amorphous InGaZnO4, Zn atom (bonded to 4 O; 3.77 Å from the defect) at an O vacancy holding one H (charge -1; as H on metal; the missing O was bonded to 1 In, 1 Ga and 1 Zn; nearest metals Ga at 1.8 Å, Zn at 2.1 Å, In at 2.6 Å, Zn at 2.7 Å and Zn at 3.3 Å) | HSE06 on r2SCAN geometries (remark: such values missed their lab check; a learned potential made the glass; it may ionize in a larger cell; metals trap two of the electrons, and in HSE06 such forms are almost never as stable as charge +1; includes a lasting rearrangement of the glass; the sign means little, as η is near 1) | C_Q(⁶⁷Zn) -16.5 MHz
thermal ALD cycle Mo(CO)6 / purge / (CH3)2NNH2 / purge for Mo on Mo(110), doses: 10 Pa for 2 s then 100 Pa for 10 s, with 5 s purges | a mean-field microkinetic model on optB88-vdW//rev-vdW-DF2 (worse than guessing on published processes) (remark: this model missed its lab check; the model has no sink for the precursor's carbon, so any that stays limits growth; saturation is unsure, as dense layers rebuild the surface; no growth of Mo, with solid C favoured; that may be false, as this functional puts deposition too far uphill; not yet steady) | net GPC (Mo, 100 °C) 0.055 atoms/nm²